DFT results

Q: What does BLYP give for a neutral Se-site vacancy (3-fold site) in zirconium(IV) selenide (Pca2_1) (24-atom cell, Se-rich) (remark: doubtful: it includes the strain energy of another functional's geometry)?
A: The defect formation energy is 2.61 eV.

Q: What does PET-OMat-S (machine-learned potential) give for a neutral S-site vacancy (site 6 of 7) in Nb1 S7 Se1 Ta3 (P3m1) (36-atom cell, from the pure elements) (remark: doubtful: it includes the strain energy of another functional's geometry)?
A: The defect formation energy is 2.98 eV.